Simulation summary

formula  system  functional  remark  isotropic ¹¹⁵In HFCC [MHz]  ¹¹⁵In A-tensor principal value (smallest by absolute value) [MHz]  ¹¹⁵In hyperfine interaction along the principal axis of second-strongest coupling [MHz]  principal ¹¹⁵In hyperfine coupling constant of greatest magnitude [MHz]
amorphous oxide with a metal composition of In:Ga:Zn = 1:3:2  In atom (neighbours O at 2.07, 2.13, 2.16, 2.17 and 2.22 Å; nearest metal Ga at 2.97 Å; 5.39 Å from the defect) at an O vacancy with one H 3.9 Å away (charge 0; as H on metal; the missing O was bonded to 2 Ga and 1 Zn; the metals nearest to the vacant site are Zn at 1.4 Å, Ga at 1.9 Å, Ga at 2.3 Å, Zn at 3.1 Å and Zn at 3.7 Å)  r²SCAN  not checked against measurements; a learned potential made the glass; this method's Ga and In couplings were 30 to 70% too small in two measured radicals; the isotropic part lacks core polarization; this form is never the stable one in HSE06  36.8  34.6  34.7  41.2
amorphous In-Ga-Zn oxide (In:Ga:Zn = 2:3:1)  In atom (neighbours O at 2.03, 2.07, 2.09, 2.16 and 2.49 Å; nearest metal Zn at 3.09 Å; 4.51 Å from the defect) at an O vacancy holding one H (charge 0; as H on metal; the missing O was bonded to 2 In and 2 Ga; nearest metals Ga at 2.0 Å, In at 2.1 Å, Ga at 2.2 Å, In at 2.2 Å and Zn at 3.4 Å)  LAK on r2SCAN geometries  not checked against measurements; a learned potential made the glass; it may ionize in a larger cell; the isotropic part lacks core polarization; this form is never the stable one in HSE06  234  230  230  242
amorphous oxide with a metal composition of In:Ga:Zn = 1:4:1  In atom (neighbours O at 2.08, 2.12, 2.29 and 2.33 Å; nearest metal Ga at 3.09 Å; 3.02 Å from the defect) with the most spin in its sphere at an O vacancy holding one H (charge 0; as H on metal; the missing O was bonded to 1 In and 2 Ga; nearest metals Ga at 1.7 Å, Ga at 2.1 Å, In at 3.0 Å, Ga at 3.2 Å and Ga at 3.3 Å)  r²SCAN  not checked against measurements; a learned potential made the glass; it may ionize in a larger cell; this method's Ga and In couplings were 30 to 70% too small in two measured radicals; the isotropic part lacks core polarization; this form is never the stable one in HSE06  7262  7184  7187  7415
InGaZnO$_{4}$ in the amorphous phase  In atom (neighbours O at 2.08, 2.12, 2.14 and 2.20 Å; nearest metal Ga at 3.01 Å; 5.13 Å from the defect) with the most spin in its sphere at an O vacancy holding one H (charge 0; as H on metal; the missing O was bonded to 2 Ga and 2 Zn; nearest metals Zn at 1.7 Å, Zn at 2.0 Å, Ga at 2.2 Å, Ga at 2.4 Å and Zn at 3.4 Å)  LAK on r2SCAN geometries  not checked against measurements; a learned potential made the glass; the isotropic part lacks core polarization; this form is never the stable one in HSE06  1299  1216  1220  1462
amorphous indium gallium oxide with an atomic In:Ga ratio of 3:1  In atom (neighbours O at 2.07, 2.09, 2.11, 2.13 and 2.36 Å; nearest metal In at 3.26 Å; 1.96 Å from the defect) at an O vacancy with one H 3.2 Å away (charge 0; as H on metal; the missing O was bonded to 4 In; the metals nearest to the vacant site are In at 1.9 Å, In at 2.0 Å, In at 2.4 Å, In at 3.8 Å and In at 3.8 Å)  LAK on r2SCAN geometries  not checked against measurements; a learned potential made the glass; it may ionize in a larger cell; the isotropic part lacks core polarization; this form is never the stable one in HSE06  405  383  387  445